Q: What does DFT (PBEsol) give for BaCu2TiS4 [I222] (at 4.5 GPa)?
A: The V/N is 20 A^3/atom.

Task: estimate the PET-MAD-S 1.6 (machine-learned potential) result for ZnTe (zinc telluride) [P6422] (-1.2% biaxial strain in the (11-20) plane).
Answer: strain energy per atom 2.552 meV per atom and mean biaxial stress (tension positive) -1.307 GPa